In$_{4}$Al$_{3}$P$_{7}$ [R3m, #160]
functional: HSE
calculated minimum vertical band gap: 2.146 eV

ordered Mg$_{0.4}$Zn$_{0.6}$O [I$\bar{4}$m2, #119]
functional: DD-r2SCANH
calculated minimum vertical band gap: 4.107 eV
experimental value: Mg0.4Zn0.6O (alloy, wurtzite, P63mc): optical gap 4.35 eV (film, 298 K, approximate, excitonic absorption edge, barrier layers, optical transmittance)

Sr$_{5}$Sb$_{2}$OTe [P4/mmm, #123]
functional: DD-RSH-CAM+SOC
calculated minimum vertical band gap: 1.524 eV

NaBrF$_{2}$ [P6$_{3}$/mmc, #194], uniaxial strain ∥ [0001]: -1.5%, transverse dimensions constant
functional: DD-r2SCANH
calculated minimum vertical band gap: 5.697 eV